Computed values

PBEsol gives Si4Ge3C (P-43m) (-1% uniaxial strain along [111]) a DOS at the Fermi level of 0.057 states/eV per atom.